With vdW-DF, we obtain for the (110) surface of TaFeRhZn in F-43m (8.5 Å film) a net magnetic moment μ of 0.20 Bohr magnetons per atom.